Computed values

15R-zinc sulphide by DFT (PBEsol) → energy per atom referenced to form 1 in space group P63mc 0.31 meV atom⁻¹
2H-SiC (P63mc), started as wurtzite by DFT (PBE) (remark: doubtful: it includes the strain energy of another functional's geometry) → energy per atom referenced to form 1 in space group P63mc 3.48 meV atom⁻¹